r2SCAN ΔSCF on r2SCAN+rVV10 geometries run on α-cristobalite SiO₂(101) surface with 4.9 single silanol groups per nm², C atom (in a molecule with no bond to the surface; bonded to 3 H and Si; one of 3 alike) of intact adsorbed SiMe3(NMe2), areal coverage of 0.61 per square nanometer (remark: not checked against measurements) finished: EB(C 1s) − EB(C 1s of C bonded to 3 H and one Si in SiMe3(NMe2) gas) = 0.00 eV
GGA-PBEsol run on Al- and Ta-codoped o-HfO₂ (Pca2₁), Al at 6.25% and Ta at 6.25% of the cation sublattice, (001) thin film, in-plane biaxial strain -2%, one Hf₂₈Al₂Ta₂O₆₄ quasirandom supercell, homogeneous ferroelectric switching along the polar/spacer layer-exchange path (remark: not checked against measurements) finished: ferroelectric switching energy barrier = 81.2 meV per formula unit, energy of the polarization-reversed state with respect to the starting state, for a fixed dopant arrangement = 8.8 meV per formula unit, switched charge density along c divided by two (Ps) = 57.1 μC/cm²
rev-vdW-DF2 run on saddle-point configuration for an inward H hop at the Pt(111) surface, 10.6 hydrogen atoms per square nanometre adsorbed (5 per cell), the most weakly bound one between its most stable site up to 2.15 Å deep and its most stable site 2.15 to 4.3 Å deep, the others staying on the surface finished: largest shift in a host atom's position caused by all hydrogen atoms in the cell = 0.13 Å, substrate deformation energy per supercell caused by all its H atoms = 0.46 eV
r²SCAN run on amorphous oxide with a metal composition of In:Ga:Zn = 1:3:6, O atom (bonded to 1 In, 1 Ga and 2 Zn; 2.84 Å from the defect) at interstitial H (charge -1; as H on metal; nearest metals Zn at 1.7 Å, Zn at 1.7 Å, Ga at 2.9 Å, Zn at 3.1 Å and Ga at 3.4 Å) (remark: not checked against measurements; a learned potential made the glass; usually not the lowest form at this charge; without the cell's charged background, about 0.2 eV higher per unit of positive charge; with the core hole its sign may differ) finished: O 1s XPS binding energy shift (initial-state approximation) referenced to the mean of all O sites in the defect-free film = -0.19 eV, initial-state contribution to the O 1s binding energy shift, referenced to the same atom with no defect present = -0.12 eV
r²SCAN run on HfZrO₄ (hafnium zirconium oxide) [Pc], Mg–Y defect pair (MgHf–YHf), polar orthorhombic phase, Hf and Zr in alternate (001) planes, charge -1, atom: Y with 7 O at 2.14 to 3.05 Å, part of the defect finished: QTAIM atomic charge of Y in the ground state = 2.22 e
HISS run on O-vacancy defect near the interface of an amorphous ZrO₂ film on amorphous SiO₂, 4.7 Å from interface 2 in a-ZrO₂, coordinated by 2 Zr (remark: one site in one model; a metastable level in HSE06; the glass itself may hold the carrier; includes a wider rearrangement of the stack; not converged with the cell's size; an unsure charge correction; a lower structure may be missing; the same calculation in HSE06 missed its lab check) finished: thermodynamic charge-state transition energy (+2/+1) measured from the valence band top of amorphous ZrO₂ = 5.10 eV
rev-vdW-DF2 run on dissociation step *Mo(PF₃)₆ → *Mo(PF₃)₅ + *PF₃ on I/Mo(110) with 3.4 I atoms per nm² already on the surface, slab area 1.75 × 10⁻¹⁴ cm² per cell (remark: this method missed its lab check on clean surfaces' barriers; an adsorbed state may be short-lived; the barrier may be too high, as the path starts above the reactants' lowest state; only an estimate, as no saddle converged) finished: Ea of the reverse step, with the products adsorbed apart as the reference = 3.79 eV
GGA-PBEsol run on Ir(111) covered by a quarter monolayer of fcc-hollow O in a (2×2) structure, band of the C-C stretch of CH bonded to two C and Ru (mixed with the bend of CH bonded to two C and Ru; the 4th highest in wavenumber of 4 such; one mode per cell) at the reacting site after the step Ru(EtCp)2 → C14H17Ru* + H* (Ru(EtCp)2 dissociates at a C-H bond of an ethyl's CH3), computational cell 1.0 nm² in area (remark: such values missed their lab check in r2SCAN+rVV10; the product may have lower forms) finished: harmonic normal-mode frequency = 1034 1/cm
PBE0-D3(BJ)//ωB97X-D3(BJ) run on gas-phase ion-pair formation e⁻ + Se(NH2)(NEt2) → Se(NH2)⁻ + NEt2⁺ (rearranged) + e⁻ (remark: not checked against measurements) finished: thermochemical threshold at 0 K = 5.74 eV
HSE06 on r2SCAN geometries run on amorphous In-Ga-Zn oxide (In:Ga:Zn = 4:2:3), Zn atom (neighbours O at 1.94, 1.94 and 2.06 Å; H at 1.58 Å; nearest metal Zn at 2.87 Å; 1.58 Å from the defect) at interstitial H (charge -1; as H on metal; nearest metals Zn at 1.6 Å, In at 2.0 Å, Zn at 2.7 Å, Zn at 2.8 Å and Zn at 3.1 Å) (remark: such values missed their lab check; a learned potential made the glass; usually not the lowest form at this charge; includes a lasting rearrangement of the glass; the sign means little, as η is near 1) finished: C_Q (e²qQ/h) of ⁶⁷Zn = -16.4 MHz, η (EFG) = 0.93
HISS run on O_i near the interfaces of the HfO₂/SiO₂/Si(110) stack, 1.6 Å into the amorphous HfO2 from interface 3, the second interface of SiO2 with HfO2, bonded to 2 Hf + 1 O at charge 0, bonded to 3 Hf at charge -2 (remark: one site in one model; the defect moves or rebonds away from this site; its depth differs with its charge; the same calculation in HSE06 missed its lab check) finished: effective U for charge state -1 = -1.01 eV
ωB97M-V/SMD//B3LYP-D4 run on the aqueous cleavage of the Si-N bond of Si(NH2)3-N(SiH3)2 (a cluster model of silicon nitride) by HF2⁻ with NH4⁺, 3 further explicit waters, etchant at 1 mol/L, its parts already together, associative path (remark: this method missed its lab check; the change with temperature is unreliable; probably overstates the barrier, as another protonated group would leave first; a lower path may exist; ωB97M-V's Si-N barriers are far below those from measured etch rates) finished: per-bond log10 TST rate (rate in s⁻¹) for 1 M preassociated etchant at T = 80 °C = -2.0